Computed values

PBEsol ΔSCF on r2SCAN+rVV10 geometries gives a surface Al atom (bonded to F and 4 O; 2.0 Å below the surface's top heavy atom) of non-crystalline Al2O3 carrying 7.2 fluorine atoms per nm² of surface (remark: its lab check passed, but had no case like this; one small patch, and a learned potential made the glass; the surface is metastable, as it has a lower form) an Al 2p3/2 binding energy shift relative to the substrate peak of 0.87 eV.